Q: What does DFT (LDA) give for a two-dimensional crystal of rhombohedral WSTe in R3m, No. 160 (N = 2 layers) (remark: doubtful)?
A: The EA is 5.82 eV.